DFT results

ωB97X-D3(BJ) run on gas-phase reaction HfCp2Cl2 + cyclo[OSiH2OSiH2] → Hf(OSiH2OSiH2Cl)Cp2Cl, second reactant: a molecular model of a siloxane ring of two Si; surface modeled: silica finished: q(Hf) (Hirshfeld, product) = 0.58 e, Hirshfeld atomic charge of the silicon at the reaction centre in the product = 0.43 e
rev-vdW-DF2//r2SCAN+rVV10 run on bare Cu(111) surface, reaction HfCp(NMe2)3 → Hf(C5H5)(NMe2)2* + NMe2* (HfCp(NMe2)3 = (cyclopentadienyl)tris(dimethylamido)hafnium) at a full inhibitor layer of acetylacetone (enol) (bound by Hacac → C5H7O2* + ½ H2; 2.7 per nm²), less one molecule per cell,, 1.48 nm² surface unit cell (remark: not checked against measurements; the inhibitors move aside, over an unknown barrier) finished: final-state energy with products adsorbed, relative to reactants at infinite separation = 0.35 eV
r2SCAN on rescaled PBEsol geometries run on Co [#194], (0001) cleavage through a layer of substitutional Sn on Co sites, 4.78 Sn atoms/nm² (1 per 4 primitive surface cells), charge-neutral supercell, cleaved between atomic layers 1.98 Å apart (remark: not checked against measurements) finished: Griffith work of fracture after relaxation (both fracture surfaces together) = 2.59 J m⁻²
ωB97M-V//ωB97X-D3(BJ) run on gas-phase dissociative ionization e⁻ + P(iPr)Cl2 → P(iPr)Cl⁺ + Cl + 2 e⁻ (remark: not checked against measurements) finished: 0 K thermochemical threshold energy = 11.31 eV
HISS run on O vacancy near the SiO2/Si0.5Ge0.5(001) interface, Si0.5Ge0.5 coherently strained to Si, a-SiO2 side, 2.7 Å from interface 1, site with 2 Si nearest neighbors (remark: one site in one model; one charge is only metastable; the same calculation in HSE06 missed its lab check) finished: thermodynamic charge transition level ε(+1/0) referenced to the Si0.5Ge0.5 valence band maximum = -3.19 eV
DFT-PBEsol run on Gd,Ti-codoped t-Hf0.5Zr0.5O2 (P42/nmc) with 6.25% Gd and 3.12% Ti on the cation sublattice and 1.56% of O sites vacant for charge compensation, zero stress, one Zr15Hf14Gd2TiO63 special quasirandom structure (SQS) (remark: the same calculation in r2SCAN+rVV10 missed its lab check) finished: total energy difference with respect to the polar Pca2_1 polymorph = 4.3 meV per formula unit
DFT (r2SCAN) run on Al atom inserted into amorphous Si4O5N2, in the +2 charge state, mean over the most stable site of each cell (remark: this method missed its lab check; a learned potential made the glass; charge or spin leaves the guest in some cells) finished: nearest-neighbour distance from Al = 1.83 Å
HSE06 on r2SCAN geometries run on amorphous oxide of Ga and Zn in the atomic ratio 1:2, O atom (bonded to 3 Ga and 1 Zn; to 2 Ga and 2 Zn without the defect; 3.07 Å from the defect) at interstitial H (charge -1; as H on metal; nearest metals Zn at 1.6 Å, Zn at 1.6 Å, Zn at 2.6 Å, Zn at 2.8 Å and Zn at 3.5 Å) (remark: such values missed their lab check; a learned potential made the glass; usually not the lowest form at this charge; includes a lasting rearrangement of the glass; the sign means little, as η is near 1) finished: ¹⁷O quadrupole coupling constant (C_Q) = -2.27 MHz
HSE06-D3//r2SCAN+rVV10 run on SiMe2Cl2 adsorbed on hydroxylated monoclinic ZrO2(-111), with 4.5 bridging OH per nm², coverage 0.75 per nm², reacted: split into SiC2H6Cl (on O) and Cl (on Zr), 1 Si-Cl bond opened (remark: not checked against measurements; other products may be lower) finished: E_ads for reactive adsorption from the gas phase (negative if exothermic) = -2.32 eV
r2SCAN-D4/SMD//B3LYP-D4 run on aqueous cleavage of the Si-N bond of Si(NH2)2-NH in the ring Si(NH2)2NH(SiH2NH)2 (a cluster model of silicon nitride) by water, associative reaction in pure water with 3 more waters included explicitly (remark: this method missed its lab check; ωB97M-V's Si-N barriers are far below those from measured etch rates) finished: effective activation Gibbs energy at 25 °C (maximum rise above the lowest preceding minimum, reactants included) = 67.1 kJ/mol, decadic logarithm of the Eyring–Polanyi rate per bond in s⁻¹ at 25 °C in neat water = 1.0
DFT (r2SCAN) run on amorphous oxide of In and Ga in the atomic ratio 3:1, In atom (bonded to 5 O and 1 H; to 5 O without the defect; 1.92 Å from the defect) at interstitial H (charge -1; as H on metal; nearest metals In at 1.8 Å, In at 1.9 Å, Ga at 2.8 Å, Ga at 3.2 Å and In at 3.5 Å) (remark: such values missed their lab check, which had only other elements; a learned potential made the glass; usually not the lowest form at this charge) finished: ¹¹⁵In NQCC (C_Q) = 303 MHz, quadrupolar asymmetry = 0.52
scalar-relativistic r2SCAN run on Rb–Pb pair (neutral atoms, isolated), Pb → Rb (at rest), vs. E_lab, classical scattering on the repulsive part of V(r), lowest state found (remark: not checked against measurements) finished: S_n(E = 342 eV) = 815 eV Å², S_n(E = 1027 eV) = 1520 eV Å², S_n(E = 3424 eV) = 2860 eV Å², S_n(E = 10273 eV) = 4680 eV Å²
DFT-PBEsol run on interstitial N at the coincidence interface of tetragonal MoSi2(110) with N-terminated wurtzite AlN(000-1), A = 0.71 nm² per solute, coincidence lattice of 4:9 surface meshes, azimuthal rotation 0.1°, AlN strained by -2.8% and -3.1% (remark: the same calculation in r2SCAN missed its lab check; an idealized interface, with no sites tried inside the AlN; the conductor would break within itself first; the fracture surfaces are metastable) finished: Rice-Wang change in work of separation per solute atom, solute on the MoSi2 fracture surface (negative if embrittling) = 0.07 eV
rev-vdW-DF2 run on dissociation of adsorbed CH3F into CH3* and F* on Si-terminated C54 TiSi2(111) (remark: not checked against measurements) finished: reaction energy relative to isolated adsorbed species, without coadsorbate interactions = -1.77 eV
r2SCAN+rVV10 run on Pmn21-HfO2 (polar orthorhombic) as a freestanding (101) slab 5 cation layers thick, indices referred to a 3.4 × 5.1 × 3.8 Å cell, clean surfaces, faces labeled by the as-cut polarization (remark: not checked against measurements; the film left that phase as it relaxed, and what it became depends on the search) finished: mean M–(μ_2-O) bond distance on the face with positive bound charge = 2.02 Å, mean net Bader charge of O coordinated to 2 metal atoms at the positive polar face = -1.27 e, mean M–(μ_3-O) bond distance on the face with positive bound charge = 2.05 Å, mean net Bader charge of O coordinated to 3 metal atoms at the positive polar face = -1.28 e, mean M–(μ_4-O) bond distance on the face with positive bound charge = 2.23 Å, mean net Bader charge of O coordinated to 4 metal atoms at the positive polar face = -1.36 e
rev-vdW-DF2 run on SiHMe3 adsorbed on W(110), with half a layer of O in threefold hollows (2×1), molecularly adsorbed at 0.88 per nm² finished: shortest H(adsorbate)-W(surface) bond length = 1.97 Å
transition-state theory on r2SCAN+rVV10 run on clean TiN(100) surface, H2 adsorbed on a full inhibitor layer of ethanol (bound by EtOH → C2H5O* + ½ H2; 6.7 per nm²), in-plane cell area 1.78 nm², pressure of the gas 10 Pa (remark: this method missed its lab check on layers' densities and losses) finished: base-10 logarithm of the equilibrium fractional coverage of the intact adsorbate at 250 °C, without reactions = -10.5
RPBE on rescaled r2SCAN geometries run on tungsten carbide (WC) [#187], isolated [10-10] nanowire with a diameter of 0.65 nm, made, modeled as a periodic W8C8 cell of 16 atoms (remark: not checked against measurements) finished: E − E_bulk per atom at 0 K = 1.478 eV per atom, effective surface energy γ_eff at 0 K (excess energy per nominal area) = 3.63 J m⁻²
HSE06 on r2SCAN geometries run on a-In–Ga–Zn–O with cation ratio In:Ga:Zn = 4:2:3, O atom (bonded to 1 In and 2 Zn at 1.93 to 2.06 Å), pristine structure from quench run 1 (remark: such values missed their lab check; a learned potential made the glass) finished: ¹⁷O quadrupole coupling constant (C_Q) = 5.90 MHz
DFT (r2SCAN) run on intact Hf–O bond near the amorphous HfO2/amorphous InGaZn4O7 interface, 1.7 Å into the amorphous HfO2 from interface 2, total charge 0, reaction: among the atoms of Hf-O + HF, a step that breaks In-F, Zn-F, Hf-O, Hf-O and O-H and forms Zn-O, O-H, Hf-F and Hf-F (remark: one path at one site in one model; a more direct path may be much lower; may include a change elsewhere in the stack; not checked against measurements) finished: TS energy referenced to the separated reactants, neutral site and gas-phase HF = 1.32 eV
PBEsol ΔSCF on HSE06 geometries run on amorphous Al2O3 on amorphous InGa3Zn2O8, O atom (bonded to 3 Al at 1.78 to 1.95 Å and 1 Zn at 2.01 Å; 1.1 Å into the amorphous Al2O3 from the interface) in a stack (remark: atoms' shifts narrowly missed their lab check; one small model of the interface; includes this model's interface dipole) finished: oxygen 1s binding energy minus its average over the interior of the amorphous InGa3Zn2O8 layer = 0.62 eV, O 1s binding energy shift without final-state screening, measured from the average line inside the amorphous InGa3Zn2O8 = -0.31 eV, final-state term of ΔE_B(O 1s) relative to the mean line inside the a-InGa3Zn2O8 = 0.93 eV
r2SCAN-D4/SMD//B3LYP-D4 run on aqueous oxidation of the Si-H bond of Si(SiH3)(PH2)(OH)-H (a cluster model of silicon with phosphorus) by H2O2, stepwise oxidation mechanism, 3 additional explicit waters, etchant concentration 1 mol/L (remark: this method missed its lab check; the change with temperature is unreliable) finished: log10 of the pseudo-first-order Eyring rate constant per bond in s⁻¹ at 80 °C and 1 mol/L etchant = 1.6
PBE0-D3(BJ) run on gaseous SnCl4(NH2Me) finished: Sn-Cl bond length (central atom to ligand) = 2.335 Å, Sn-N bond length (central atom to ligand) = 2.327 Å, intrinsic atomic orbital partial charge on the central tin = 1.29 e, net Bader charge on the Sn center = 2.12 e
HSE06 on r2SCAN+rVV10 geometries run on Gd-substituted Ga0.75Sc0.25N in the layered hexagonal phase, kept flat, with Gd at 2.08% cation-site occupancy, zero stress, one Ga35Sc12GdN48 special quasirandom structure (SQS) (remark: this method missed its lab check; 4f levels left out) finished: calculated energy band gap (counting any defect levels) = 2.69 eV
ωB97M-V//ωB97X-D3(BJ) run on gaseous BMe2(NMe2), name: (dimethylamino)dimethylborane finished: ΔE_relax (cation, neutral geometry → cation geometry) = -0.51 eV
DFT (r2SCAN) run on zinc-blende AlAs, Hf atom occupying an Al lattice site (HfAl) finished: r_min(Hf–As), charge state q = 0 = 2.57 Å, Hf off-site displacement, q = 0 = 0.05 Å
ωB97X-D3(BJ) run on gaseous GeCl(OH)3⁻, doublet, anion of: chlorotrihydroxygermane finished: d(Ge–Cl) = 2.636 Å, length of the shortest bond between central Ge and ligand O = 1.805 Å, longest Ge(center)–O(ligand) distance = 1.838 Å, smallest angle between Ge–Cl and Ge–O bonds at the same Ge atom = 87 degrees, maximum Cl–Ge–O valence angle = 170 degrees, θ_min(O–Ge–O) = 96 degrees
LC-ωPBE-D3(BJ)/SMD//B3LYP-D4 with no outer waters run on aqueous conversion of [In(NO3)2(H2O)4]⁺ (octahedral, singlet, ligand bound by 2 O) to [In(NO3)2(H2O)3]⁺ (pentagonal bipyramidal, singlet, ligand bound by 4 O), balanced by liquid water; ligand, in any protonation state: nitrate (remark: not checked against measurements) finished: standard Gibbs free energy change at 25 °C = -7.8 kJ/mol
ωB97M-V//PBE0-D3(BJ) run on gas-phase reaction AlCl2(hfac) → AlCl2 + hfac, hfac: hexafluoroacetylacetonato (remark: not checked against measurements) finished: BDE_298 = 577.7 kJ/mol, reaction Gibbs energy, Δ_rG, at T = 298 K and p = 1 bar = 512 kJ/mol, reaction Gibbs energy, Δ_rG, at T = 500 K and p = 1 bar = 465 kJ/mol, reaction Gibbs energy, Δ_rG, at T = 700 K and p = 1 bar = 419 kJ/mol
RPBE//rev-vdW-DF2 run on reaction Ru(acac)2(CO)2* → Ru(acac)2(CO)* + CO* on Al-terminated RuAl(100) precovered with 1.9 acac per nm², 1.61 nm² cell, acac: acetylacetonate (remark: the barrier may be too high, as the path starts above the reactants' lowest state; the saddle has no imaginary mode on a rigid slab; any barrier to entering the layer is left out) finished: transition-state level on the energy profile, with the gas-phase reactant as zero = 1.52 eV
LAK + Landauer transport run on Cl at the asymmetric 35.4° grain boundary (1 -4 1)/(-11 -4 5) (Σ27) in L12 Al3Sc, lowest arrangement found, 1.88 solute atoms per nm² (remark: the same calculation in r2SCAN missed its lab check on pure metals' clean boundaries; the solute changed the boundary's structure; a lower structure may exist) finished: added area-specific resistance vs. the undoped boundary = 0.33 fΩ m², area-normalized resistance = 2.11 fΩ m², R̄ (incident from (1 -4 1) grain) = 55.1 %, R̄ (incident from (-11 -4 5) grain) = 54.0 %, G/A (Landauer) = 0.2588 ×10¹⁵ S/m²
LDA on r2SCAN geometries run on Pt3Ti intermetallic [#221], γ-line for a rigid shift of 1/6[11-2] on the (111) plane, slip between atomic layers separated by 2.26 Å (remark: not checked against measurements) finished: γ-surface energy at the full slip vector, atoms relaxed only perpendicular to the slip plane = 607 mJ/m²